MS0 predicts that CaAg2Se2 [I4/mmm] has a median of the optical transition energies of 3.781 eV.

DFT (r2SCAN) predicts that Zn₅Se₄Te [I4̄m2] (biaxial ε_∥ = +2%, (100) plane) (remark: without LO-TO splitting) has a maximum zone-center phonon frequency (no LO-TO splitting) of 229 cm-1.

HISS gives NiAs-type ScTe (uniaxially strained by +1% along [11̄00]) a calculated E_g of 0.00 eV.

hybrid DFT (HSE06) predicts that Li₂InAlSeS₃ [P1] (+1.6% (001) biaxial strain, out-of-plane dimension fixed) has a calculated minimum vertical band gap of 3.688 eV, a strain energy E_s of 2.943 meV atom⁻¹ and an avg. in-plane stress (+ = tension) of 1.288 GPa.

DFT-PBEsol gives Na₂CuAsSe₄ [I4̄2m] (same cell size and shape as Na₂CuAsS₄) (remark: without LO-TO splitting) a maximum zone-center phonon frequency (no LO-TO splitting) of 310 cm-1.

MACE-MPA-0 (machine-learned potential) gives YPtNi [Imma] a frequency of the lowest Γ-point optical mode (negative values denote imaginary frequencies) of 67.78 cm-1.

PET-OMat-S+D3(BJ) (machine-learned potential) gives Bi₂Cl₂I₃Br [P1] an atomic volume of 38.3 Å³/atom.

PET-OMat-S (machine-learned potential) predicts that Cr₂InB [P6₃/mmc] has an E_form of 0.08 eV/atom.

r2SCAN+D3(BJ) predicts that K2NaSbO4 [I-4] has a m_e* of 0.49 m_e.

HSE06+D3(BJ) predicts that 1T-SiTe₂ (uniaxially strained by +2% along [112̄0]) has a calculated E_g of 0.00 eV.

DFT (r2SCAN) gives Cs₂Au₂Te₅Se [C2] (remark: doubtful) an orientationally averaged electronic relative permittivity ε_r,∞ of 8.557 and a direction-averaged n(0) of 2.925.

DFT-PBEsol gives In₂Al₅Sb₄As₃ [R3m] (under an applied pressure of 3 GPa) (remark: without LO-TO splitting) a maximum zone-center phonon frequency (no LO-TO splitting) of 380 cm-1.

vdW-DF3-opt1 predicts that BaNbNO₂ [P4mm] has an atomic volume of 14.3 Å³/atom.

DFT (r2SCAN) predicts that Sc₂O₂S [P3̄m1] (uniaxially strained by -1.5% along [0001]) has a calculated minimum vertical band gap of 3.356 eV.

hybrid DFT (HSE06) gives BaLi₂AlS₄ [I222] an E_form of -1.38 eV/atom.

DFT (r2SCAN) gives ReRuRhGe [F-43m] a mean density of states in a window of roughly ±0.2 eV centred on E_F of 1.781 states/eV per atom and a Fermi velocity averaged over the Fermi surface of 1.811 10⁵ m/s.

vdW-DF-cx predicts that CaSr₃S₄ [P4/mmm] (biaxial ε_∥ = +1.5%, (100) plane) has a calculated E_g of 2.40 eV.

SCAN+rVV10 predicts that wolframite-type MgWO₄ [P2/c] (biaxial ε_∥ = +2%, (001) plane) has a calculated E_g of 3.70 eV. In the lab, unstrained MgWO4 (wolframite, P2/c) shows a band gap of 4.06 eV (direct, optical absorption).

hybrid DFT (HSE06) predicts that TiPtAuZn [I4̄m2] has a calculated E_g of 0.00 eV.

Stillinger-Weber (force field) predicts that Cd₄SSe₃ [R3m] (biaxial ε_∥ = +1%, (0001) plane) (remark: without LO-TO splitting) has a maximum zone-center phonon frequency (no LO-TO splitting) of 354 cm-1.

PET-OMAD-S (machine-learned potential) gives AgCd₂GaTe₄ [I4̄2m] (biaxial ε_∥ = +0.5%, (001) plane) an atomic volume of 32.2 Å³/atom.

DFT-PBEsol predicts that VMoN₂ [P312] has an intrinsic resistivity at 300 K of 22.6 μΩ·cm.

PET-OMAD-S (machine-learned potential) predicts that hcp Ru [P63/mmc] has a bulk elastic modulus of 326 GPa. Experimentally, it has a bulk modulus of 320 GPa.

DFT-PBEsol gives MgCdTe₂ [Pmn2₁] an E_form of -0.60 eV/atom.

HISS predicts that Sr₃SSe₂ [P3̄m1] (uniaxially strained by -0.5% along [11̄00]) has a frequency of the lowest Γ-point optical mode (negative values denote imaginary frequencies) of 79.99 cm-1.

DFT (r2SCAN) predicts that Cs₆Br₅Cl [P6̄2m] has a D_calc of 3.571 g/cm³, a ⟨d_NN⟩ of 3.593 angstrom, a unit-cell parameter a of 8.664 angstrom, a cell length c of 8.817 angstrom, an average distance from Cl to its 6 nearest neighbors of 3.557 angstrom and an average distance from Br to its 6 nearest neighbors of 3.649 angstrom.

PET-MAD-S 1.6+D3(BJ) (machine-learned potential) predicts that Sr₂TeI₂ [P3̄m1] has an E_form of -2.17 eV/atom.

DFT-PBEsol gives Hg₂Mg₃S₂Te₃ [Imm2] a m_e* of 0.08 m_e.

optB88-vdW gives CsRbAuP [P2₁/m] an atomic volume of 32.8 Å³/atom.

DFT (r2SCAN) predicts that Zr₂AuAs₄ [P4̄m2] has a frequency of the lowest Γ-point optical mode (negative values denote imaginary frequencies) of 48.17 cm-1.

SCAN gives L12 MnPt₃ [Pm3̄m] (biaxial ε_∥ = +2%, (111) plane) a net spin moment of 1.15 μB/atom. Experiment gives unstrained MnPt3 (Cu3Au type, Pm-3m) a saturation moment per atom of 1.03 μB (77 K).

WC predicts that CsAgCdO₂ [C2/m] has a m_e* of 0.34 m_e.